Simulation summary

ZrO2 in the tetragonal P42/nmc structure with Gd replacing 6.25% of the cations, charge-balanced by vacancies on 1.56% of the O sites, no applied stress, one SQS realization with cell contents Zr30Gd2O63 by r2SCAN meta-GGA (remark: not checked against measurements) → average high-frequency dielectric constant ε_∞ 5.02
P21/c-phase Hf0.5Zr0.5O2 with 6.25% of cation sites Y, 6.25% of cation sites Gd and 3.12% of O sites vacant to compensate charge, no applied stress, one SQS realization with cell contents Hf14Zr14Y2Gd2O62 by DFT-LDA (remark: not checked against measurements) → average high-frequency dielectric constant ε_∞ 4.99
polar orthorhombic (Pca21) ZrO2 with Nb on 6.25% of the cation sites and N on 3.12% of the anion sites, stress-free, one quasi-random Zr30Nb2O62N2 cell by r2SCAN+rVV10 (remark: not checked against measurements) → average high-frequency dielectric constant ε_∞ 5.26
tetragonal ZrO2 (P42/nmc) whose O sites are 1.56% vacant, uncompensated, epitaxially constrained to the polar phase's -2% biaxially strained (111) plane, in its own most stable orientation, Zr32O63 cell by r2SCAN+rVV10 (remark: not checked against measurements) → average high-frequency dielectric constant ε_∞ 5.29
Pca2₁ ZrO2 with Y on 6.25% and Ta on 6.25% of the cation sites, no applied stress, one SQS realization with cell contents Zr28Y2Ta2O64 by DFT-LDA (remark: not checked against measurements) → average high-frequency dielectric constant ε_∞ 5.49
Hf0.5Zr0.5O2 in the tetragonal P42/nmc structure with Al replacing 12.5% of the cations, charge-balanced by vacancies on 3.12% of the O sites, -2% biaxial strain relative to the polar phase's (111) plane, lowest-energy orientation for this phase, one Hf14Zr14Al4O62 SQS cell by DFT (PBEsol) (remark: not checked against measurements; the tetragonal cell is distorted, and is tetragonal only on average) → average high-frequency dielectric constant ε_∞ 5.09
polar orthorhombic (Pca21) ZrO2 with Pb on 3.12% of the cation sites and compensating vacancies on 1.56% of the O sites, stress-free, one quasi-random Zr31PbO63 cell by DFT (PBEsol) (remark: not checked against measurements) → average high-frequency dielectric constant ε_∞ 5.59
(Al,Ce):ZrO2, tetragonal P42/nmc, 6.25% Al plus 3.12% Ce cation-site substitution with compensating vacancies on 1.56% of O sites, no applied stress, one SQS realization with cell contents Zr29Al2CeO63 by r2SCAN meta-GGA (remark: not checked against measurements; the tetragonal cell is distorted, and is tetragonal only on average) → average high-frequency dielectric constant ε_∞ 4.97
tetragonal (P42/nmc) ZrO2 with Mg on 3.12% of the cation sites and compensating vacancies on 1.56% of the O sites, clamped to the polar phase's (111) plane at 0% biaxial strain, in its own lowest orientation, one quasi-random Zr31MgO63 cell by DFT (PBEsol) (remark: not checked against measurements) → average high-frequency dielectric constant ε_∞ 5.49
ZrO2 in the tetragonal P42/nmc structure with Ba replacing 3.12% of the cations, charge-balanced by vacancies on 1.56% of the O sites, +1% biaxial strain relative to the polar phase's (111) plane, lowest-energy orientation for this phase, one Zr31BaO63 SQS cell by r2SCAN+rVV10 (remark: not checked against measurements; the tetragonal cell is distorted, and is tetragonal only on average) → average high-frequency dielectric constant ε_∞ 5.04
ZrO2 in the tetragonal P42/nmc structure with Sr replacing 3.12% of the cations, charge-balanced by vacancies on 1.56% of the O sites, -1% biaxial strain relative to the polar phase's (001) plane, lowest-energy orientation for this phase, one Zr31SrO63 SQS cell by r2SCAN meta-GGA (remark: not checked against measurements) → average high-frequency dielectric constant ε_∞ 5.01
monoclinic (P21/c) HfO2, clamped to the polar phase's (101) plane at +1% biaxial strain, in its own lowest orientation by DFT (PBEsol) (remark: not checked against measurements; the monoclinic phase is strongly distorted) → average high-frequency dielectric constant ε_∞ 4.89
Hf0.5Zr0.5O2:Tm (Pca2₁, 18.8% cation-site substitution, 4.69% of O sites vacant for charge balance), no applied stress, one SQS realization with cell contents Hf13Zr13Tm6O61 by HSE06 hybrid DFT (remark: not checked against measurements; the polar phase is strongly distorted) → average high-frequency dielectric constant ε_∞ 4.35
tetragonal ZrO2 (P42/nmc) whose O sites are 4.69% vacant, uncompensated, unstrained Zr32O61 supercell by r2SCAN meta-GGA (remark: not checked against measurements) → average high-frequency dielectric constant ε_∞ 5.83
P21/c-phase ZrO2 with 6.25% of cation sites Al, 6.25% of cation sites Ga and 3.12% of O sites vacant to compensate charge, no applied stress, one SQS realization with cell contents Zr28Al2Ga2O62 by r2SCAN meta-GGA (remark: not checked against measurements) → average high-frequency dielectric constant ε_∞ 4.66
polar orthorhombic (Pca21) ZrO2 with Sn on 25% of the cation sites, stress-free, one quasi-random Zr24Sn8O64 cell by DFT (PBEsol) (remark: not checked against measurements) → average high-frequency dielectric constant ε_∞ 5.39
tetragonal (P42/nmc) Hf0.5Zr0.5O2 with Al on 6.25% of the cation sites, Sc on 6.25% of the cation sites and compensating vacancies on 3.12% of the O sites, stress-free, one quasi-random Hf14Zr14Al2Sc2O62 cell by DFT (PBEsol) (remark: not checked against measurements; the tetragonal cell is distorted, and is tetragonal only on average; the cell is held, and may deform if free) → average high-frequency dielectric constant ε_∞ 5.15
tetragonal (P42/nmc) ZrO2 with Al on 3.12% of the cation sites, Ga on 3.12% of the cation sites and compensating vacancies on 1.56% of the O sites, stress-free, one quasi-random Zr30AlGaO63 cell by r2SCAN+rVV10 (remark: not checked against measurements) → average high-frequency dielectric constant ε_∞ 5.00
Hf0.5Zr0.5O2 in the tetragonal P42/nmc structure with Mg replacing 3.12% of the cations, charge-balanced by vacancies on 1.56% of the O sites, -3% biaxial strain relative to the polar phase's (001) plane, lowest-energy orientation for this phase, one Zr16Hf15MgO63 SQS cell by DFT (PBEsol) (remark: not checked against measurements) → average high-frequency dielectric constant ε_∞ 5.31
tetragonal (P42/nmc) Hf0.5Zr0.5O2 with Al on 6.25% of the cation sites and compensating vacancies on 1.56% of the O sites, clamped to the polar phase's (001) plane at -1% biaxial strain, in its own lowest orientation, one quasi-random Hf15Zr15Al2O63 cell by r2SCAN meta-GGA (remark: not checked against measurements; the tetragonal cell is distorted, and is tetragonal only on average) → average high-frequency dielectric constant ε_∞ 4.76
Hf0.5Zr0.5O2:Lu (Pca2₁, 12.5% cation-site substitution, 3.12% of O sites vacant for charge balance), no applied stress, one SQS realization with cell contents Hf14Zr14Lu4O62 by DFT-LDA (remark: not checked against measurements) → average high-frequency dielectric constant ε_∞ 5.17
tetragonal polymorph of Hf0.5Zr0.5O2 (P42/nmc) with tin replacing 6.25% of the host cations, 0% biaxial strain relative to the polar phase's (111) plane, lowest-energy orientation for this phase, one Hf15Zr15Sn2O64 SQS cell by DFT (PBEsol) (remark: not checked against measurements) → average high-frequency dielectric constant ε_∞ 5.35
P21/c HfO2 with 18.8% of the cations replaced by Yb, charge-balanced by O vacancies at 4.69% site concentration, no applied stress, one SQS realization with cell contents Hf26Yb6O61 by HSE06 hybrid DFT (remark: not checked against measurements) → average high-frequency dielectric constant ε_∞ 4.09
tetragonal polymorph of Hf0.5Zr0.5O2 (P42/nmc) with titanium replacing 6.25% of the host cations, +1% biaxial strain relative to the polar phase's (111) plane, lowest-energy orientation for this phase, one Hf15Zr15Ti2O64 SQS cell by r2SCAN meta-GGA (remark: not checked against measurements; the tetragonal cell is distorted, and is tetragonal only on average) → average high-frequency dielectric constant ε_∞ 4.94
P21/c-phase HfO2 with 6.25% of cation sites Gd, 3.12% of cation sites Si and 1.56% of O sites vacant to compensate charge, no applied stress, one SQS realization with cell contents Hf29Gd2SiO63 by r2SCAN meta-GGA (remark: not checked against measurements) → average high-frequency dielectric constant ε_∞ 4.44
monoclinic P21/c HfO2 co-doped with Y (12.5%) and Ta (12.5%) on the cation sublattice, no applied stress, one SQS realization with cell contents Hf24Y4Ta4O64 by DFT-LDA (remark: not checked against measurements) → average high-frequency dielectric constant ε_∞ 5.05
(Y,Ga):ZrO2, tetragonal P42/nmc, 6.25% Y plus 6.25% Ga cation-site substitution with compensating vacancies on 3.12% of O sites, no applied stress, one SQS realization with cell contents Zr28Y2Ga2O62 by r2SCAN meta-GGA (remark: not checked against measurements) → average high-frequency dielectric constant ε_∞ 4.93
tetragonal polymorph of ZrO2 (P42/nmc) with silicon replacing 6.25% of the host cations, +1% biaxial strain relative to the polar phase's (001) plane, lowest-energy orientation for this phase, one Zr30Si2O64 SQS cell by r2SCAN meta-GGA (remark: not checked against measurements; the tetragonal cell is distorted, and is tetragonal only on average) → average high-frequency dielectric constant ε_∞ 4.87
polar orthorhombic (Pca21) Hf0.5Zr0.5O2 with Ce on 6.25% of the cation sites, stress-free, one quasi-random Hf15Zr15Ce2O64 cell by DFT-LDA (remark: not checked against measurements) → average high-frequency dielectric constant ε_∞ 5.50
monoclinic HfO2 (P21/c) alloyed with Ti at 6.25% of the metal sites, no applied stress, one SQS realization with cell contents Hf30Ti2O64 by r2SCAN+rVV10 (remark: not checked against measurements) → average high-frequency dielectric constant ε_∞ 4.71
Y,F-codoped monoclinic HfO2 (P21/c) with Y on 12.5% of cation sites and F on 6.25% of anion sites, no applied stress, one SQS realization with cell contents Hf28Y4O60F4 by r2SCAN+rVV10 (remark: not checked against measurements) → average high-frequency dielectric constant ε_∞ 4.37
Pca2₁ HfO2 with Ce on 6.25% of cation sites, the dopants filling neighbouring cation planes one after another along b, unstrained Hf30Ce2O64 supercell by r2SCAN meta-GGA (remark: not checked against measurements) → average high-frequency dielectric constant ε_∞ 4.86